Formula & Symmetry & Functional & Result \\
\hline
Ag$_{15}$GaAl$_{16}$Te$_{8}$S$_{24}$ & P1 & r2SCANh & mean atomic volume 23.4 Å^3/atom \\
Cs$_{3}$VMo$_{2}$(SO$_{4}$)$_{6}$ & C2/m & r2SCAN+U & formation enthalpy -1.91 eV atom⁻¹ \\
CuAl$_{2}$SnSiAs$_{5}$ & P1 & HSE & calculated band gap 1.45 eV \\
Ca7Cu16NiO32 & P2 & HSEsol & mean atomic volume 10.4 Å^3/atom \\